First-principles data

trigonal BaInSiH (P3m1, No. 156); HSE06; formation energy per atom: -0.41 eV per atom
Mg2La3In (Cmmm); PET-OMat-S (machine-learned potential); formation energy per atom: -0.26 eV per atom
monoclinic Ba3RaPd2O6 (C2, No. 5); r2SCAN; formation energy per atom: -2.16 eV per atom
tetragonal MgIn2SnN4 (I-42m, No. 121); HSE06; formation energy per atom: -0.12 eV per atom
trigonal HfPtS4 (P-3m1, No. 164); LDA; formation energy per atom: -1.12 eV per atom
rhombohedral ZnHg4Te5 (R3m, No. 160); HSE06; formation energy per atom: -0.34 eV per atom
trigonal Mo3S5Te (P31m, No. 157); rVV10; formation energy per atom: -0.66 eV per atom
tetragonal Ti2TaPd (P4/mmm, No. 123); PBEsol; formation energy per atom: -0.34 eV per atom
tetragonal Zr4SeS3 (I4mm, No. 107); optB88-vdW (remark: doubtful: it includes the strain energy of another functional's geometry); formation energy per atom: -1.54 eV per atom
tetragonal Au3AgCu2 (P4/mmm, No. 123); HSE06; formation energy per atom: -0.08 eV per atom
β-chromium heminitride (P-31m, No. 162); PET-OMat-S (machine-learned potential); formation energy per atom: -0.44 eV per atom; vs expt.: formation enthalpy -30 kcal/mol (298.15 K)
rhombohedral Cs2K2BeBi2 (R3m, No. 160); PBEsol; formation energy per atom: -0.26 eV per atom